Calculated properties

cubic CuNi$_3$O (Pm$\bar{3}$m) by r2SCAN -> magnetic moment 0.00 μB/atom
triclinic W$_7$Cs$_{16}$O$_{29}$ (P1) by r2SCAN -> magnetic moment 0.00 μB/atom
monoclinic ZrLa$_4$N$_5$ (C2/m) by r2SCAN -> magnetic moment 0.00 μB/atom
Cu4CdZnGe2O8 (Pbcm) by r2SCAN -> magnetic moment 0.00 μB/atom